Computed values

Compound	Symmetry	System	Theory	Remark	Result	observed
CaYPt2	P4/mmm	+0.75% uniaxial strain along [001]	PET-OMat-S (machine-learned potential)	-	volume 22 Å³/atom	-
tetragonal PdNi2Zn	P4/mmm	-	PBEsol+DMFT	-	largest lasting moment of a d shell in the paramagnet 0.433 μB; largest instantaneous moment of a d shell 1.002 μB; mass enhancement of the quasiparticles 2.823	-
Hf2CuGa	Fm-3m	-	PET-MAD-S 1.6 (machine-learned potential)	-	shear modulus (Hill average) 16.35 GPa; Young's modulus (Hill average) 46.93 GPa; elastic constant C11 125.1 GPa; elastic constant C12 119.8 GPa; elastic constant C44 42.64 GPa; Poisson's ratio (Hill average) 0.436	-
orthorhombic AuAg	Pmmn	-	r²SCAN	-	formation energy -0.1 eV/atom	Ag0.5Au0.5 (alloy, Fm-3m): formation enthalpy = -0.95 kcal/mol, or -0.0412 eV/atom (solid solution)
orthorhombic Ga4CO4	Cmc21	-	vdW-DF2	doubtful	hole mass (harmonic mean over directions) 0.706 m_e	-
orthorhombic Ti2WMoS2Se6	Pmm2	+2% equibiaxial strain in (010), other strain components zero	HISS+SOC	-	density of states within about 0.4 eV of the Fermi level 0.233 states/eV per atom	-
cubic NbPtAg4	F-43m	-	PET-OMat-S (machine-learned potential)	-	lowest optical phonon at the zone centre (negative if imaginary) -37.89 cm⁻¹	-
trigonal GaAl5SbAs5	P3m1	(0001) plane strained biaxially by -1.5%	PBEsol	without LO-TO splitting	highest zone-center phonon 388 cm-1	-
tetragonal HfZrIn	P4/nmm	-	PBEsol	-	density of states within about 0.2 eV of the Fermi level 0.917 states/eV per atom	-
In2AlP2Sb	P-3m1	-	r²SCAN+rVV10	-	calculated band gap 0.0 eV	-
cubic NbVMn2	Fm-3m	at the lattice parameters of NbVMo2	r²SCAN	doubtful	calculated band gap 0.0 eV	-
Sn3Se4TeS	Cm	-	r²SCAN+rVV10	doubtful	electron effective mass 0.31 m_e	-
rhombohedral In4BSb5	R3m	-	PBEsol	-	lowest optical phonon at the zone centre (negative if imaginary) 24.79 cm⁻¹	-
orthorhombic CuGeNO	Pmmn	-	r²SCAN	doubtful	hole mass (harmonic mean over directions) 3.026 m_e	-
tetragonal CsZn4P3	P4/mmm	ε_[001] = +2.4%, uniaxial	PBEsol	without LO-TO splitting	highest zone-center phonon 318 cm-1	-
hexagonal Ta2WN3	P-62c	-	HSE06	-	formation energy -0.8 eV/atom	-